Formula & Case & Functional & Remark & Result \\
\hline
bare (0001) β-Si₃N₄ & Cl atom (bonded to Al) of intact adsorbed AlCl3, at a coverage of 0.67/nm² & HSE06 ΔSCF on r2SCAN+rVV10 geometries & its lab check passed, but had no case like this; the surface is metastable, as it has a lower form; at best metastable, as a reacted form is lower & Cl 2p3/2 core-level binding energy (CLBE, from the surface's pre-adsorption vacuum level, aligned to one measured peak) 205.44 eV \\
gas-phase reaction B(NEtMe)3 + H2S → B(NEtMe)2(SH) + HNEtMe & - & ωB97M(2)//PBE0-D3(BJ) & not checked against measurements & ΔH_rxn at 298 K 19.6 kJ/mol \\